Simulation summary

At the ωB97M-V/SMD//B3LYP-D4 with no outer waters level, the [Co(C5H7O2)(H2O)4]²⁺ complex in water (octahedral, singlet, ligand bound by 2 carbonyl O; ligand, in any protonation state: acetylacetonate) shows a Wiberg bond order from cobalt to the ligand's carbonyl O of 0.47, a lowest Co–OH2 Wiberg bond index of 0.28 and a maximum Co–OH₂ Wiberg bond index of 0.34.